According to CCSD(T)-corrected RPA+rSE//r2SCAN+rVV10, AlCl3 adsorbed on an amorphous SiO2 surface carrying 4.1 F per nm² (intact molecule, surface coverage 0.69 nm^-2) (remark: not checked against measurements; one small patch, and a learned potential made the glass; counts from the monomer, though the vapour can be largely dimers; the surface is metastable, as it has a lower form) has an electronic adsorption energy ΔE_ads, exothermic negative of -0.81 eV.